Q: What does PBE0-D3(BJ) on r2SCAN+rVV10 geometries give for the reaction Si-N + HBr → Si-Br + H-N of one molecule with one Si-N bond in a-SiCN:H (39 at.% H, Si₃₆N₂₂C₂₈H₅₄) (one site chosen for a low-lying TS, bond length 1.76 Å, attacked Si neighbors: 1 H + 1 N + 2 C, leaving N neighbors: 3 Si, angles to the bond: 112°, 128°) (remark: not checked against measurements; the glass is a bond-switching model; the molecule is no longer intact at the start)?
A: The energy of the pre-reaction complex relative to the gas-phase molecule and the bare glass is -0.66 eV.